First-principles data

r2SCAN+rVV10//rev-vdW-DF2 predicts that the reaction Ru(Me-amd)2(CO)2* + O* → Ru(CH3NC(CH3)NCH2)(Me-amd)(CO)2* + OH* on Ru(0001) precovered with 7.5 O per nm² (1.59 nm² cell, Me-amd: N,N'-dimethylacetamidinate) (remark: the same calculation in rev-vdW-DF2 missed its lab check on clean surfaces' barriers) has an E_act vs. separately adsorbed reactants of 1.64 eV.

r2SCAN+rVV10//rev-vdW-DF2 gives the reaction Rh(acac)(cod)* + O* → Rh(acac)* + cyclo[CH(O)CH2CH2CHCHCH2CH2CH]* on Rh(211) precovered with 7.9 O per nm² (1.78 nm² cell, acac: acetylacetonate, cod: 1,5-cyclooctadiene) (remark: the same calculation in rev-vdW-DF2 missed its lab check on clean surfaces' barriers; the surface itself rearranges; the layer rearranges into a higher form than its reference, and a lower one may exist; the barrier may be too high, as the path starts above the reactants' lowest state; the barrier may be too low, as DFT didn't follow the whole path; a lower path may have been missed; DFT didn't follow the whole path; the slab's lower magnetic state isn't used) an E_act vs. separately adsorbed reactants of 3.12 eV.